{"formula": "cubic copper", "sg": "#225", "case": "cleavage through a sheet of Ga on Cu sites in the (100) plane, 3.92 Ga atoms/nm² (1 per 4 primitive in-plane cells), charge-neutral supercell, cleavage plane between atomic layers 1.79 Å apart, Ga in the crystal prior to cleavage", "xc": "DFT-r2SCAN", "remark": "estimated from the stress that remains", "expansion normal to the sheet [Å]": 0.09}